With G₀W₀@r2SCAN (with r2SCAN's spin-orbit coupling added), we obtain for rhombohedral BaSrTe2 in R-3m, #166 a theoretical Eg^dir (G0W0+SOC) of 3.44 eV and a theoretical ΔEg (direct minus fundamental, SOC-corrected G0W0) of 0.62 eV.
Calculations on Mg2Zn5Ge4TeO18 in P3 with G₀W₀@r2SCAN (with r2SCAN's spin-orbit coupling added) yield a theoretical Eg^dir (G0W0+SOC) of 5.02 eV and a theoretical ΔEg (direct minus fundamental, SOC-corrected G0W0) of 0.12 eV.
With G₀W₀@r2SCAN (with r2SCAN's spin-orbit coupling added), we obtain for rhombohedral Bi2(SO4)3 in R-3, #148 a theoretical Eg^dir (G0W0+SOC) of 6.02 eV and a theoretical ΔEg (direct minus fundamental, SOC-corrected G0W0) of 0.00 eV.